Simulation summary

[HSE06] monoclinic Sr2NpHfO6 (C2/m): calculated band-gap energy = 3.8 eV
[r2SCAN+U] triclinic MgCr3(SO4)3(SeO4)3 (P1): electric field gradient (EFG) V_zz at magnesium nuclei = 0.65 ×10²¹ V/m², EFG asymmetry parameter η at the Mg site = 0.96, size of the Mg NMR quadrupolar coupling C_Q = 3.11 MHz, highest Mg NQR frequency = 0.828 MHz
[r2SCAN] CaMnSe2 (P-3m1): E_f = -1.5 eV atom⁻¹
[HSE06] trigonal RbKCd2P2 (P-3m1): calculated band-gap energy = 1.1 eV
[r2SCAN] monoclinic Ba8Pt3Ag2 (C2/m): modulus of rigidity (G) = 8.3 GPa, Young's modulus (Y) = 21.7 GPa, Poisson ratio = 0.32, theoretical density = 5.57 g/cm3, bulk modulus (K) = 19.5 GPa, elastic anisotropy (universal index) = 0.48
[r2SCAN] monoclinic Y2MnC2 (C2/m): average volume per atom = 16 Å³ per atom
[r2SCAN+rVV10] La6Sb3AsSe2 (C2/m): average QTAIM atomic volume of La = 24.0 Å^3, average QTAIM atomic volume of Sb = 42.9 Å^3, average QTAIM atomic volume of As = 36.7 Å^3, average QTAIM atomic volume of Se = 35.1 Å^3
[r2SCAN] monoclinic Ba2Pt2Ga (C2/c): barium 5p occupation number per atom = 6.0, occupied Ba 5p band centre relative to E_F = -13.84 eV, platinum 5d occupation number per atom = 9.2, occupied Pt 5d band centre relative to E_F = -3.08 eV, gallium 4s occupation number per atom = 1.5, occupied Ga 4s band centre relative to E_F = -6.19 eV
[r2SCAN] rhombohedral Rb2Pt(OH)6 (R-3): hole effective mass in the ab plane = 11 m0, effective mass of holes in the c direction = 8.1 m0
[r2SCAN] tetragonal CaCu2O4 (I4_1/a): copper 3d occupation number per atom = 9.0, centroid of the occupied Cu 3d PDOS (E_VBM = 0) = -2.93 eV, oxygen 2p occupation number per atom = 5.0, centroid of the occupied O 2p PDOS (E_VBM = 0) = -2.54 eV
[r2SCAN] Zr6RuAl2 (P-62m): Zr 4d PDOS at E_F (states/eV/Zr atom) = 1.14, Ru 4d PDOS at E_F (states/eV/Ru atom) = 0.47, Al 3p PDOS at E_F (states/eV/Al atom) = 0.36
[r2SCAN] orthorhombic Zr4Ru3Pd (Pmmm): single-crystal elastic constant C11 = 306 GPa, single-crystal elastic constant C12 = 121 GPa, single-crystal elastic constant C13 = 119 GPa, single-crystal elastic constant C22 = 270 GPa, single-crystal elastic constant C23 = 142 GPa, single-crystal elastic constant C33 = 273 GPa
[r2SCAN+rVV10] triclinic Sb2F13 (P-1): average QTAIM atomic volume of Sb = 8.3 Å^3, average QTAIM atomic volume of F = 14.4 Å^3
[r2SCAN] CuAg2Au (P4mm): average volume per atom = 16 Å³ per atom
[r2SCAN] orthorhombic Zr6RuN4 (Cmcm): minimum Zr–N interatomic distance = 2.24 Å, minimum Zr–Ru interatomic distance = 2.60 Å
[r2SCAN+rVV10] HgCdTe2 (I-42d): E(VB) − E(VB−1) = 0.00 eV